We ran r²SCAN on HSE06 geometries on substitutional Mn (MnGe) in diamond-cubic Ge in #227 (at the measured lattice, charge -1, spin 2, about Cs symmetry) and found that its net spin magnetization summed over all Ge sites is -0.25 electrons and its net spin magnetization summed over all Mn sites is 4.25 electrons. When a W-on-Si substitution (WSi) in zinc blende Si0.5Ge0.5 in #216 (an ordered alloy, charge 0, spin 1, about Td symmetry) is calculated with DFT-HSE06, the net spin magnetization summed over all Ge sites is 0.04 electrons, the net spin magnetization summed over all Si sites is 0.17 electrons and the net spin magnetization summed over all W sites is 1.79 electrons. We ran r²SCAN on HSE06 geometries on a S-on-O substitution adjacent to a Ge-on-Si substitution (SO–GeSi) in low quartz (SiO2) (charge -1, spin 1/2, about C1 symmetry) (remark: a lower, rearranged state exists) and found that its net spin magnetization summed over all Ge sites is 0.39 electrons, its net spin magnetization summed over all O sites is 0.28 electrons, its net spin magnetization summed over all S sites is 0.31 electrons and its net spin magnetization summed over all Si sites is 0.01 electrons. When a Ru-on-Ge substitution (RuGe) in argutite (GeO2) (charge +1, spin 3/2, about D2h symmetry) is calculated with DD-PBE0 on HSE06 geometries, the net spin magnetization summed over all Ge sites is 0.04 electrons, the net spin magnetization summed over all O sites is 0.86 electrons and the net spin magnetization summed over all Ru sites is 2.10 electrons.